r2SCAN+rVV10 gives orthorhombic SnHgSe3(401) surface in C222 (remark: may be polar) a surface energy of 0.45 J/m2. r²SCAN gives tetragonal AuCdAgGeTe4(112) surface in I-4 a surface energy of 0.31 J/m2. r²SCAN predicts that cubic ordered Hf0.75Ti0.25NiGe(221) surface in P-43m (without spin polarization) (remark: may be polar) has a surface energy of 2.35 J/m2. r²SCAN predicts that trigonal Zn4Cu2Li3(01-12) surface in P-3m1 has a surface energy of 1.03 J/m2. r²SCAN predicts that tetragonal Ru4TaZr2Er(201) surface in P4/mmm has a surface energy of 2.33 J/m2. r²SCAN gives monoclinic SrGe7N10(11-1) surface in Pc (remark: may be polar) a surface energy of 1.62 J/m2. r2SCAN+rVV10 predicts that the (120) surface of BiGeO4 in P2/c has a surface energy of 0.78 J/m2. r2SCAN+rVV10 gives monoclinic TaAgCs2Te4(010) surface in C2 a surface energy of 0.16 J/m2. r²SCAN predicts that the (114) surface of Li2Ti3Pd2CuIn3 in I-4m2 (remark: may be polar) has a surface energy of 1.57 J/m2. r²SCAN gives orthorhombic Sc2ErLaO6(100) surface in Pmc21 a surface energy of 1.37 J/m2. r²SCAN predicts that the (20-21) surface of Ir2Si3 in P63/mmc has a surface energy of 1.53 J/m2. r²SCAN gives trigonal AlSrLiSb2(01-11) surface in P3m1 (remark: may be polar) a surface energy of 0.42 J/m2.